{"compound": "Mg2IrAg2", "space_group": "I4/mmm, tetragonal", "method": "PBEsol + SOC", "electrical resistivity at 300 K [uOhm cm]": 7.9}
{"compound": "Mg2VO4", "space_group": "I41/amd", "method": "r2SCAN+U", "mean coefficient of linear thermal expansion at 100 K [×10⁻⁶ K⁻¹]": 1.1, "mean coefficient of linear thermal expansion at 200 K [×10⁻⁶ K⁻¹]": 4.8, "mean coefficient of linear thermal expansion at 300 K [×10⁻⁶ K⁻¹]": 6.9, "mean coefficient of linear thermal expansion at 400 K [×10⁻⁶ K⁻¹]": 8.0, "mean coefficient of linear thermal expansion at 500 K [×10⁻⁶ K⁻¹]": 8.6, "mean coefficient of linear thermal expansion at 700 K [×10⁻⁶ K⁻¹]": 9.2}
{"compound": "Ga2SbS4", "space_group": "P4/nnc, tetragonal", "system": "p-type transport", "method": "r2SCAN + SOC", "Seebeck coefficient at 600 K and a carrier concentration of 1e+18 cm⁻³ [μV/K]": 736, "Seebeck coefficient at 600 K and a carrier concentration of 1e+19 cm⁻³ [μV/K]": 537, "Seebeck coefficient at 600 K and a carrier concentration of 1e+20 cm⁻³ [μV/K]": 340, "Seebeck coefficient at 600 K and a carrier concentration of 1e+21 cm⁻³ [μV/K]": 148}
{"compound": "4H-PbI2", "method": "r2SCAN and r2SCAN+rVV10", "remark": "signs depend on the cell's orientation", "ionic contribution to the clamped EO tensor element r51 [pm/V]": 0.45, "ionic contribution to the clamped EO tensor element r33 [pm/V]": 0.10, "ionic contribution to the clamped EO tensor element r13 [pm/V]": 0.06}